Crystal & Theory & Remark & Result \\
\hline
Pm-3m Sr3SnO(100) on Fm-3m NaI(100) & r2SCAN+rVV10 with HSE06 band edges & this method failed a lab check: a barrier's change between two metals on one substrate & φ$_{Bn}$ 1.59 eV; φ$_{Bp}$ 2.88 eV \\
InGaP$_2$ (110)/Sm interface & r2SCAN with HSE06 band edges & this method failed a lab check: a barrier's change between two contacts on one III–V crystal; this method failed a lab check: a barrier's change between two nitrides or other such compounds on Si or Ge; 4f levels left out & φ$_{Bn}$ 0.76 eV; φ$_{Bp}$ 0.98 eV \\
F-43m NbRuSb(100) on P63cm GdInO3(10-10) & r2SCAN+rVV10 & - & work of separation 2.07 J/m^2; closest atomic contact across the interface 1.85 angstrom; interfacial dipole energy 0.71 eV \\
Au (111) on a Cu (111) substrate & r2SCAN+rVV10 & - & work of separation 2.87 J/m^2; closest atomic contact across the interface 2.49 angstrom; Φ(film) − Φ(substrate) 0.34 eV \\
ZnTe (001)/TiB interface & r²SCAN & - & energy per unit interface area 1.29 J/m^2 \\
Hf$_2$Ge (101)/CaHCl (001) interface & r2SCAN+rVV10 with HSE06 band edges & this method failed a lab check: a barrier's change between two metals on one substrate & φ$_{Bn}$ 0.82 eV; φ$_{Bp}$ 4.11 eV \\
Fe$_3$Si (111) on a TiW (111) [bcc (111)] substrate & r2SCAN+rVV10 & - & work of separation 4.72 J/m^2; closest atomic contact across the interface 2.33 angstrom; Φ(film) − Φ(substrate) 0.65 eV \\
R-3m GeSb2Te4(0001) on P42/nmc ZrO2(101) & r2SCAN+rVV10 & - & work of separation 0.33 J/m^2; closest atomic contact across the interface 3.22 angstrom; interfacial dipole energy -0.20 eV \\
Pt$_2$Ge (10-11)/RbO (011) interface & r2SCAN+rVV10 with HSE06 band edges & this method failed a lab check: a barrier's change between two metals on one substrate & φ$_{Bn}$ 2.62 eV; φ$_{Bp}$ 0.88 eV \\
B-terminated aluminium diboride-type AlB$_2$ (0001)–TiN (001) interface & r2SCAN+rVV10 & - & interface distance d$_{int}$ 2.32 angstrom \\
film of AlP (110) on SrTiO$_3$ (110) & r2SCAN+rVV10 with HSE06 band edges & - & valence-band edge of the film above that of the substrate 2.91 eV; conduction-band edge of the film above that of the substrate 1.84 eV \\
amorphous Zr0.6Ti0.4O1.22N0.52 on GaN & dielectric-dependent PBE0 & a learned potential made the glass & calculated insulator band gap 3.588 eV \\